Computed values

We ran HSE06 on r2SCAN+rVV10 geometries on a WS₂ monolayer on a polar CuGaP₂Se₆ monolayer (2×2 WS₂ on the Cu-free side of a 1×1 polar layer, the latter strained to match with its dipole pointing away from the interface) (remark: not checked against measurements) and found that its VB offset (positive when the WS₂ edge lies above the polar layer's) is 0.266 eV, its top of the WS₂ valence band referred to the vacuum level under the polar layer is -5.775 eV, its E_CBM(WS₂) − E_CBM(polar layer) is 0.705 eV and its vacuum-aligned CBM of WS₂ (vacuum reference below the polar layer) is -3.445 eV.
When an isolated pair of neutral N and Br atoms (lowest electronic state found, spin-unrestricted) is calculated with scalar-relativistic ωB97M-V (remark: unlike r2SCAN's), the net unpaired electron count at an internuclear distance of 0.15 Å is 0.00, the net unpaired electron count at an internuclear distance of 0.4 Å is 2 and the net unpaired electron count at an internuclear distance of 0.6 Å is 0.00.
When gaseous SMe (name: methanethiyl radical) is calculated with ωB97X-D3(BJ), the zero-point energy correction is 0.979 eV, the lowest harmonic vibrational wavenumber is 610 cm-1 and the highest normal-mode frequency (harmonic) is 3150 cm-1.
We ran HSE06 on r2SCAN geometries on an O atom (bonded to 4 In; 2.99 Å from the defect) at an O vacancy (charge +2; the missing O was bonded to 3 In; nearest metals In at 2.3 Å, In at 2.5 Å, In at 3.0 Å, In at 3.2 Å and In at 3.3 Å) in non-crystalline In–Ga–Zn oxide with [In]:[Ga]:[Zn] = 5:1:6 (remark: such values missed their lab check; a learned potential made the glass; includes a lasting rearrangement of the glass) and found that its ¹⁷O QCC (C_Q) is 2.25 MHz.
When the H-elimination step cyclo[CCHCHCHCHCH]* → cyclo[CCCHCHCHCH]* + H* on an Mo(110) slab is calculated with r2SCAN+rVV10//rev-vdW-DF2 (remark: not checked against measurements), the Δ_rE for separately adsorbed species is -0.38 eV.
When Ta₃B₂ (P4/mbm, #127) is calculated with r²SCAN, the unit cell dimension a is 6.1812 angstrom and the lattice parameter c is 3.287 angstrom. Measurements on Ta3B2 (P4/mbm) find a = 6.184 Å (U3Si2 type).
We ran optB88-vdW//rev-vdW-DF2 on the elementary step MoF₅* + SiH₃* → MoF₄* + SiH₃F* on Si-terminated tetragonal MoSi₂(112) (remark: this method puts whole depositions too far uphill) and found that its Δ_rE for separately adsorbed species is 0.18 eV.
We ran rev-vdW-DF2//r2SCAN+rVV10 on the reaction O-H* + Sn(OMe)4 → O-Sn(OMe)3* + MeOH (first ligand exchange) on hydroxylated wz-ZnO(0001) with 5.6 bridging OH per nm² (slab model with a 1.08 nm² lateral cell) (remark: r2SCAN+rVV10 missed its lab check on barriers; the polar slab has an unscreened field) and found that its energy of the transition state above the separated reactants is -2.20 eV and its E_b,rev referenced to the adsorbed products is 0.07 eV.